HSE12s predicts that the (11-20) surface of VHfNbC3 in P3m1 (6.2 Å film) has a vacuum work function of 3.67 eV.

r²SCAN+SOC predicts that the (11-20) surface plane of Ta3Cu2Al3 in P3m1 (10.9 Å thick) has a vacuum work function of 4.42 eV.

HSE06 predicts that the (100) surface of ZrPt7Ge2 in I4/mmm (4.0 Å film) has a vacuum work function of 4.79 eV.

optB88-vdW predicts that the (11-20) surface of HgGe2S2 in R-3m (7.1 Å film) has a vacuum work function of 4.24 eV.

rev-vdW-DF2 predicts that a sheet of tolbachite (CuCl2) in C2/m (2 layers) has a vacuum work function of 6.72 eV.

PBEsol predicts that the (110) surface plane of MgScAu2 in Fm-3m (7.0 Å thick) has a vacuum work function of 3.82 eV.

r²SCAN predicts that a gallium dopant on a tin site in a sheet of ZrSnS4 (1 out of 6) (remark: doubtful) has a vacuum work function of 7.09 eV.

PBEsol predicts that a (010)-cut slab of Ti2Al (t ≈ 9 Å, outermost Al atoms replaced with Cd) has a vacuum work function of 4.57 eV.

HSE06 gives the (010) surface plane of BaSbAs in P2_1/m (4.3 Å thick) a vacuum work function of 3.90 eV.

HSE06 predicts that the (110) surface plane of ordered Mg0.5Zn0.5Sc in P4/mmm (9.4 Å thick) has a vacuum work function of 3.64 eV.

PBEsol predicts that the (101) surface of Co5BSi2 in I4/mcm (9.6 Å film) has a vacuum work function of 4.90 eV.

HISS predicts that the (10-10) surface of W5Mo3 in R32 (10.2 Å film) has a vacuum work function of 4.45 eV.

As measured, Ru (hcp, P63/mmc) has a work function of 5.4 eV (single crystal, (0001) face). rev-vdW-DF2 gives the (0001) surface plane of Ru in R-3m (4.3 Å thick) a vacuum work function of 5.27 eV.

HISS predicts that the (110) surface plane of Zr5Rh4Cu in P4/mmm (4.6 Å thick) has a vacuum work function of 3.82 eV.

PBEsol predicts that the (100) surface plane of Ni7As2Te in I4/mmm (3.8 Å thick) has a vacuum work function of 4.47 eV.

r²SCAN predicts that the (001) surface plane of Ti5VRh6 in Immm (12.1 Å thick) has a vacuum work function of 4.29 eV.

PBEsol gives a (110)-cut slab of Nb4VC5 (slab thickness ca. 9 Å, Miller indices {321} referred to the underlying cubic lattice) a vacuum work function of 3.63 eV.

vdW-DF-C09 gives the (10-10) surface plane of La3CoAl3Sn2 in P-62m (6.4 Å thick) a vacuum work function of 3.16 eV.

PBEsol predicts that the (100) surface plane of MoRuAl4 in Cmmm (9.0 Å thick) has a vacuum work function of 4.42 eV.

vdW-DF3-opt2 gives the (100) surface of YGeS in I4/mmm (5.6 Å film) a vacuum work function of 4.36 eV.

BEEF-vdW predicts that the (10-10) surface plane of Sc6ZnTe2 in P-62m (6.7 Å thick) has a vacuum work function of 3.44 eV.

PBEsol predicts that a (010) film of Ti4In (about 8 Å thick ({001} on the underlying tetragonal axes)) (remark: doubtful: the cells may be in different spin or electronic states, so their differences needn't come from the stated change) has a vacuum work function of 3.85 eV.

r²SCAN predicts that the (001) surface plane of PtSbSe in P2_13 (6.3 Å thick) has a vacuum work function of 4.75 eV.

r²SCAN+SOC predicts that the (11-20) surface of SrZnGa in P63/mmc (6.8 Å film) has a vacuum work function of 3.26 eV.